DFT results

Formula, System, Method, Mean O-H bond length within the group before the kick [Å], H-F distance at its nearest contact with the surface (before the kick) [Å], pre-recoil total Bader charge of the fragment [e], Initial Bader charge of the O recoil atom [e]
"α-cristobalite SiO2(101) with 4.9 F per nm², then modified (added HF: 1.2 per nm²)", "recoil ejection of H2O from the surface, kick along the outward normal to the group H2O as a whole, which has no covalent bonds to the surface and whose O lies 0.46 Å below the highest atom, 1.63 nm² cell at 0 K", DFT-r2SCAN, 0.96, 1.87, 0.01, -1.29